DFT results

O(2×2)/Ru(0001) surface with hcp-site O at 1/4 ML coverage, surface Ru atom (bonded to O and 9 Ru, and to N of the adsorbate; 0.9 Å below the adsorbate-free surface's top heavy atom; one of 2 alike) beside intact adsorbed Ti(NMe2)4, coverage 0.99 × 10¹⁴ cm⁻² by r²SCAN+rVV10 → internuclear distance of the ruthenium-oxygen bond 2.08 Å, lower end of the Ru–Ru bond-length range 2.51 Å, upper end of the Ru–Ru bond-length range 3.02 Å, r(Ru_surf–N_ads) 2.22 Å